DFT results

Calculations on CH2CH2OH on (111)-oriented rhodium with a preadsorbed MeCp density of 1.9 × 10¹⁴ cm⁻² (supercell area of 1.57 nm²) with rev-vdW-DF2 yield a shortest bond from adsorbate C to surface Rh of 2.09 Å, a shortest bond from adsorbate O to surface Rh of 2.30 Å, a longest C-H bond length within the adsorbate of 1.11 Å, a C-C bond length within the adsorbate of 1.51 Å, a C-O bond length within the adsorbate of 1.46 Å and a O-H bond length within the adsorbate of 0.98 Å.